DFT results

gas-phase reaction BiH2(hmds) → BiH2 + hmds, hmds: bis(trimethylsilyl)amido by a collision-limit estimate on r2SCAN-D4//PBE0-D3(BJ) (remark: not checked against measurements) -> log10 of an upper bound on the high-pressure rate constant in s⁻¹ at 200 °C -4.1, log10 of an upper bound on the high-pressure rate constant in s⁻¹ at 300 °C 0.0, log10 of an upper bound on the high-pressure rate constant in s⁻¹ at 400 °C 2.8
interstitial H in amorphous InGaZnO4 of low density (5.24 g/cm³), 168-atom sample no. 6 by DD-PBE0 + transition-state theory with r2SCAN prefactors (remark: a learned potential made the glass; the activation energy is too high, to judge by measurements) -> log₁₀(D / cm² s⁻¹) in charge state +1 at 100 °C -20.8, log₁₀(D / cm² s⁻¹) in charge state +1 at 200 °C -16.7, log₁₀(D / cm² s⁻¹) in charge state +1 at 300 °C -14.1, log₁₀(D / cm² s⁻¹) in charge state +1 at 400 °C -12.2
amorphous In-Ga-Zn oxide (In:Ga:Zn = 3:1:2), In atom (bonded to 6 O at 2.06 to 2.31 Å), defect-free, quenched sample 6 by r2SCAN with semicore states (remark: such values missed their lab check, which had only other elements; a learned potential made the glass) -> indium-115 quadrupolar coupling C_Q -192 MHz
second transition state in the aqueous cleavage of the Si-Si bond of SiH2(SiH3)-SiH3 (a cluster model of silicon) by HF with acetic acid, 3 further explicit waters, etchant at 1 mol/L, its parts already together, associative path; at this point: Si-Si breaks and H transfer by B3LYP-D4/C-PCM -> silicon–silicon separation along the bond to the leaving group 3.204 Å, absolute value of the imaginary frequency 694 1/cm
amorphous In-Ga-Zn-O (In:Ga:Zn = 3:1:1), In atom (bonded to 5 O at 2.07 to 2.51 Å), defect-free quenched configuration #3 by r2SCAN with semicore states (remark: such values missed their lab check, which had only other elements; a learned potential made the glass) -> indium-115 quadrupolar coupling C_Q 248 MHz
Al7ScN8 (Cm), molybdenum interstitial defect, ordered phase of the alloy by DFT-HSE06 (remark: a lower state may be missing; this method missed its lab check on levels) -> emission FWHM at 300 K for hole capture in charge state +1 0.56 eV
amorphous In-Ga-Zn-O (In:Ga:Zn = 1:3:6), Ga atom (bonded to 4 O; 3.90 Å from the defect) at interstitial H (charge -1; as H on metal; nearest metals Zn at 1.7 Å, In at 1.8 Å, In at 2.7 Å, Zn at 3.3 Å and In at 3.4 Å) by HSE06 on r2SCAN geometries (remark: such values missed their lab check; a learned potential made the glass; usually not the lowest form at this charge; the sign means little, as η is near 1) -> ⁷¹Ga quadrupolar coupling constant C_Q -25.3 MHz
gaseous Zn(dmae), name: (2-dimethylaminoethoxo)zinc by ωB97M-V//ωB97X-D3(BJ) (remark: the ion is at best metastable) -> E(cation, optimized) − E(cation, neutral geometry) -0.42 eV
aqueous half-reaction [RuF(OH)(H2O)4]²⁺ + e⁻ ⇌ [RuF(OH)(H2O)4]⁺ by PBE0-D3(BJ)/SMD//B3LYP-D4 with 12 explicit outer waters (remark: the method's mean absolute error on like measurements is 0.19 V) -> standard redox potential (vs. SHE) 1.00 V
diamond-cubic Ge (Fd-3m), P on Ge's site next to interstitial O, in its lowest form at each charge by DFT-HSE06 -> lowest eigenvalue of the elastic dipole tensor in charge state +1, with the Fermi level at the VBM (positive for lattice expansion) 0.0 eV, second-largest principal value of the elastic dipole tensor P_ij at q = +1 with the Fermi level at the valence band edge (positive sign for expansion) 0.3 eV, maximum eigenvalue of the elastic dipole tensor P_ij for q = +1 and E_F = E_VBM (positive = expansive) 13.3 eV
cubic InP (F-43m), oxygen interstitial defect, uncharged by DFT-HSE06 (remark: rough, as an atom is too loosely held to be harmonic) -> on-site spring constant k_min of oxygen in the most compliant direction 0.8 eV/Å², O self-force constant in the principal direction of intermediate stiffness 3.4 eV/Å², on-site force constant of O along the stiffest direction 45.5 eV/Å²
gas-phase reaction CH3CH2C(O)CHCHCCH → CH2C(O)CHCHCCH + CH3 by PBE0-D3(BJ) (remark: not checked against measurements) -> reaction enthalpy at 298 K 341.5 kJ mol⁻¹, ΔS_rxn (298 K, 1 bar) 166 J/(mol K)
Ge-doped m-Hf0.5Zr0.5O2 (P21/c), 6.25 cat% Ge, coherent with the (001) plane of the polar phase at 0% biaxial strain, in its own most stable orientation, one SQS supercell (Hf15Zr15Ge2O64) by HSE06 on r2SCAN+rVV10 geometries (remark: not checked against measurements) -> computed VBM–CBM gap (counting any defect levels) 5.1 eV
EtNH2 adsorbed on bare CoSi2(111), ending in a Si-Co-Si trilayer, undissociated, 0.91 molecules/nm² by rev-vdW-DF2 -> shortest N-Si bond length between adsorbate and surface 1.96 Å
β-ZrF4(100) surface, reaction Zr(C2H5)3* + F* → Zr vacancy + ZrF(C2H5)3(g) at a top Zr atom (originally bonded to 6 F), periodic surface cell, 1.54 nm² in area by RPBE//r2SCAN+rVV10 (remark: not checked against measurements) -> E_des(etch product) -0.57 eV
gas-phase reaction FeCl2 → FeCl + Cl by PBE0-D3(BJ) -> Fe-Cl bond distance to the departing ligand in the reactant complex 2.129 Å, total Wiberg-Mayer bond order to the leaving ligand 0.65, inverse compliance constant of the breaking bond 245 N/m, q_Bader(LG), reactant (LG = leaving group) -0.63 e, electronic bond dissociation energy without fragment relaxation 476 kJ mol⁻¹